Calculated properties

When CSi3O8 (P3m1) is calculated with LDA, the volume is 14.9 Å³ per atom.